Computed values

Formula; Space group; Theory; Remark; Net moment [μB per atom]
CsK5O2I2; Cmmm, no. 65; r²SCAN; -; 0.0
Cs2VF6; I4/mmm, no. 139; r²SCAN+U; the magnetic order is undecided; 0.1
CaMnSb2; Pnma, no. 62; r²SCAN+rVV10; -; 0.0
Rb2NiAs2; Cmcm, no. 63; GGA-PBE; -; 0.0
CsMn2Sb2; I4/mmm, no. 139; GGA-PBEsol; -; 0.0
TbMnWO6; Pna21, no. 33; r²SCAN+U; 4f moments left out; 0.4
TlBiP2S6; P21, no. 4; GGA-PBE; -; 0.0
Na2CuAs; Cmcm; r²SCAN; -; 0.0
Hf3Ir2PdAl3; P-62m, no. 189; r²SCAN; -; 0.0
Ba3Mn2O8; R-3m; r²SCAN; -; 0.0
Rb2Mo3AuAs3; P21/m, no. 11; r²SCAN+rVV10; -; 0.0
Ba2LaTaO6; C2/m, no. 12; GGA-PBE; -; 0.0
Rb2ThF6; P-62m, no. 189; r²SCAN0; -; 0.0
YbSn; P4/mmm, no. 123; r²SCAN; -; 0.0
LuScO3; R3c, no. 161; GGA-PBE; -; 0.0
Hf3CoCu2Al3; P-62m, no. 189; r²SCAN; -; 0.0